We ran kinetic Monte Carlo on r²SCAN (VASP) on O_ads on Mo(110) (O2 dose 116 L, dosing temperature 400 K) and found that its oxygen surface coverage is 0.79 ML.